[r²SCAN] amorphous In-Ga-Zn-O (In:Ga:Zn = 1:1:2), nearest metal to an H on metal at an O vacancy holding one H (charge +1) (remark: such values missed their lab check; a learned potential made the glass; some sites include a lasting rearrangement of the glass): size of the quadrupole coupling C_Q of ⁷¹Ga (highest of 9 sites where that is Ga) = 18.2 MHz, scatter (1σ) of the size of the quadrupole coupling C_Q of ⁷¹Ga (over 9 sites where that is Ga) = 3.8 MHz
[r²SCAN] amorphous In-Ga-Zn-O (In:Ga:Zn = 1:2:1), nearest metal to an H on metal at an O vacancy holding one H (charge -1; with two electrons trapped on metals) (remark: such values missed their lab check; a learned potential made the glass; some sites may ionize in a larger cell; some sites aren't minima in HSE06; some sites include a lasting rearrangement of the glass; most sites are probably less stable than at charge +1): size of the quadrupole coupling C_Q of ⁷¹Ga (mean over 15 sites where that is Ga) = 19.6 MHz, size of the quadrupole coupling C_Q of ⁷¹Ga (lowest of 15 sites where that is Ga) = 7.9 MHz, size of the quadrupole coupling C_Q of ⁷¹Ga (highest of 15 sites where that is Ga) = 34.2 MHz, scatter (1σ) of the size of the quadrupole coupling C_Q of ⁷¹Ga (over 15 sites where that is Ga) = 7.5 MHz, size of the quadrupole coupling C_Q of ⁷¹Ga (mean over the 9 sites where it's bonded to 3 O and 1 H) = 21.3 MHz, size of the quadrupole coupling C_Q of ⁷¹Ga (mean over the 6 sites where it's bonded to 4 O and 1 H) = 16.9 MHz